K2LiAg3V2O8 (P-4), -2% biaxial strain in the (001) plane; PBEsol; volume 14 Å³ per atom